MgY4Ga3 in P4/mmm, Zn dopant on a Mg site (Zn_Mg), 1 in 4 / r2SCAN+SOC / electronic density of states near the Fermi level (within about 0.4 eV): 0.500 states/eV per atom
chalcopyrite CuAlS2 / r2SCAN / calculated band gap: 2.30 eV [expt.: band gap 3.46 eV (chalcopyrite)]
Pt9Zn2In in P4/mmm, neutral Zn vacancy (V_Zn), 24-atom cell, from the pure elements / PET-OMat-S (machine-learned potential) / E_f: 2.15 eV
Ca2Pd6Sn in P-3, neutral O interstitial (O_i), 27-atom cell, from the pure elements / SevenNet-l3i5 (machine-learned potential) / E_f: -1.42 eV